Calculated properties

Mg2ZnO3 (I4/mmm), neutral O vacancy (next to 5 Mg and 1 Zn), under +0.75% of biaxial strain in the (001) plane, 30-atom cell / PBEsol / mean outward shift of the defect site's first shell of neighbours -0.013 Å / largest shift of a host atom 0.433 Å
Ni3Si (Pm-3m), neutral Si vacancy, 32-atom cell / PBEsol / mean outward shift of the defect site's first shell of neighbours -0.001 Å / largest shift of a host atom 0.001 Å
SnGeSi (P3m1), neutral Ge vacancy (next to 3 Si and 1 Sn), 24-atom cell / PBEsol / mean outward shift of the defect site's first shell of neighbours -0.544 Å / largest shift of a host atom 2.259 Å
ScGaO3 (Cm, No. 8), neutral missing Ga atom (VGa) (6-fold site), 30-atom cell / PBE / mean outward shift of the defect site's first shell of neighbours 0.361 Å / largest shift of a host atom 0.682 Å
Sb2Se2Te (R3m, No. 160), neutral antisite Sb on the Se sublattice (SbSe) (3-fold site), 35-atom cell / PBE+D3(BJ) / mean outward shift of the defect site's first shell of neighbours -0.040 Å / largest shift of a host atom 0.080 Å
MgSn2GeO4 (Pm), neutral Sn vacancy (site 1 of 2), 32-atom cell / rVV10 / mean outward shift of the defect site's first shell of neighbours 0.635 Å / largest shift of a host atom 2.176 Å
SnSi3CGe3 (P3m1), neutral Ge vacancy (site 2 of 3), 32-atom cell / PBEsol / mean outward shift of the defect site's first shell of neighbours -0.294 Å / largest shift of a host atom 0.412 Å
ordered Mg0.5Zn0.5 (P6_3/mmc, No. 194), neutral missing Mg atom (VMg) (6-fold site), 36-atom cell / PBEsol / mean outward shift of the defect site's first shell of neighbours -0.170 Å / largest shift of a host atom 0.174 Å
sulfohalite (Na6S2O8FCl), neutral antisite Cl on the S sublattice (ClS), 36-atom cell / PBEsol / mean outward shift of the defect site's first shell of neighbours 0.126 Å / largest shift of a host atom 0.126 Å
CsB3C5 (Amm2, No. 38), neutral missing B atom (VB) (next to 2 B and 1 C), 36-atom cell / PBEsol / mean outward shift of the defect site's first shell of neighbours -0.034 Å / largest shift of a host atom 0.157 Å
ordered Si0.5Ge0.25Sn0.25 (P3m1, No. 156), neutral missing Si atom (VSi) (next to 1 Si and 3 Sn), 36-atom cell / PBEsol / mean outward shift of the defect site's first shell of neighbours -0.393 Å / largest shift of a host atom 0.443 Å
Mg2CdZnO4 (P4/mmm), neutral Cd-on-Zn antisite, 32-atom cell / r²SCAN / mean outward shift of the defect site's first shell of neighbours 0.108 Å / largest shift of a host atom 0.120 Å
Sr2MgReO6 (Fm-3m), neutral Mg vacancy, 40-atom cell / PBE / mean outward shift of the defect site's first shell of neighbours 0.074 Å / largest shift of a host atom 0.090 Å
TaWSe4 (P-6m2, No. 187), neutral missing Ta atom (VTa), 24-atom cell / PBE+D3(BJ) / mean outward shift of the defect site's first shell of neighbours -0.006 Å / largest shift of a host atom 0.093 Å
NbPS (Immm, No. 71), neutral missing P atom (VP), 30-atom cell / r²SCAN / mean outward shift of the defect site's first shell of neighbours -0.012 Å / largest shift of a host atom 0.300 Å
Hf3TiN4 (Pm-3m), neutral Ti-on-Hf antisite, 32-atom cell / PBEsol / mean outward shift of the defect site's first shell of neighbours -0.019 Å / largest shift of a host atom 0.046 Å
TiMoN2 (C2/m, No. 12), neutral missing Mo atom (VMo) (site 3 of 3), 32-atom cell / PBEsol / mean outward shift of the defect site's first shell of neighbours 0.047 Å / largest shift of a host atom 0.160 Å
Pb2HfTiO6 (P4mm, No. 99), neutral missing Ti atom (VTi), 40-atom cell / PBEsol / mean outward shift of the defect site's first shell of neighbours -0.179 Å / largest shift of a host atom 1.414 Å
W3MoS2Se6 (P3m1, No. 156), neutral missing Se atom (VSe) (site 6 of 6), 36-atom cell / PBE+D3(BJ) / mean outward shift of the defect site's first shell of neighbours -0.079 Å / largest shift of a host atom 0.089 Å
NiB (Cmcm, No. 63), neutral missing Ni atom (VNi), 24-atom cell / PBEsol / mean outward shift of the defect site's first shell of neighbours -0.009 Å / largest shift of a host atom 0.085 Å
ordered GeS0.5Te0.5 (Cm, No. 8), neutral antisite Te on the S sublattice (TeS) (site 1 of 2), 32-atom cell / PBEsol / mean outward shift of the defect site's first shell of neighbours 0.199 Å / largest shift of a host atom 0.223 Å
InGaZnO4 (R3m, No. 160), neutral antisite In on the Ga sublattice (InGa), 28-atom cell / PBEsol / mean outward shift of the defect site's first shell of neighbours 0.127 Å / largest shift of a host atom 0.160 Å
W2MoSi6 (Fmmm, No. 69), neutral missing Si atom (VSi) (next to 1 Mo, 5 Si and 4 W), 27-atom cell / PBEsol / mean outward shift of the defect site's first shell of neighbours -0.011 Å / largest shift of a host atom 0.124 Å
Ga2AlN3 (P3m1, No. 156), neutral missing Al atom (VAl), 24-atom cell / PBE / mean outward shift of the defect site's first shell of neighbours 0.259 Å / largest shift of a host atom 0.301 Å
Al6P5As (Pm, No. 6), neutral missing P atom (VP) (site 3 of 5), 24-atom cell / PBEsol / mean outward shift of the defect site's first shell of neighbours -0.138 Å / largest shift of a host atom 0.446 Å
LaAlO3 (Imma, No. 74), neutral missing O atom (VO) (site 2 of 2), 40-atom cell / PBEsol / mean outward shift of the defect site's first shell of neighbours 0.000 Å / largest shift of a host atom 0.052 Å
ordered Sn0.125Ge0.125Si0.75 (P-42m, No. 111), neutral missing Ge atom (VGe), 32-atom cell / PBEsol / mean outward shift of the defect site's first shell of neighbours -0.322 Å / largest shift of a host atom 0.570 Å
Mg2Mn2N (P4/mmm, No. 123), neutral missing Mg atom (VMg), 30-atom cell / PBE (remark: not the ground state; doubtful) / mean outward shift of the defect site's first shell of neighbours -0.200 Å / largest shift of a host atom 0.441 Å
WMoSSe3 (P3m1, No. 156), neutral missing W atom (VW), 24-atom cell / PBE+D3(BJ) / mean outward shift of the defect site's first shell of neighbours -0.015 Å / largest shift of a host atom 0.117 Å
LiTaO3 (Cmcm, No. 63), neutral antisite Ta on the Li sublattice (TaLi), 30-atom cell / PBE / mean outward shift of the defect site's first shell of neighbours -0.033 Å / largest shift of a host atom 0.240 Å
MnSe2 (Pa-3, No. 205), neutral missing Mn atom (VMn), 24-atom cell / PBEsol / mean outward shift of the defect site's first shell of neighbours 0.065 Å / largest shift of a host atom 0.069 Å
Li2TaNbO6 (R3, No. 146), neutral antisite Li on the Nb sublattice (LiNb), 40-atom cell / PBE / mean outward shift of the defect site's first shell of neighbours 0.109 Å / largest shift of a host atom 0.265 Å